Computed values

According to r²SCAN, AuCr2HS4 (P-6m2, hexagonal) has an ab-plane hole mass of 1.4 mₑ and a hole mass parallel to the c-axis of 1.3 mₑ.

At the r²SCAN level, Sc2Pt9Ag (P4/mmm, tetragonal) shows an abs. cross section per particle volume (small sphere in water, 400–700 nm) of 11 μm²/μm³ and an abs. cross section per particle volume (small sphere in water, 700–1350 nm) of 5.1 μm²/μm³.

According to r²SCAN, AgRhIO6 (P-31c) has a ħω_p of 0.92 eV, a square root of the mean-square Fermi velocity of 1.29 ×10⁵ m/s, a product of electrical resistivity ρ and carrier mean free path λ of 82.2 ×10⁻¹⁶ Ω m², a lowest free-carrier plasma energy of 0.80 eV, a highest plasma frequency ωp in any direction of 1.11 eV and a figure of merit ρλ along the optimal transport axis of 58.9 ×10⁻¹⁶ Ω m².

At the r²SCAN level, CuZnF5 (P2_1/c, monoclinic) shows an a-axis hole effective mass of 4.4 mₑ and a m*h,b of 6.5 mₑ.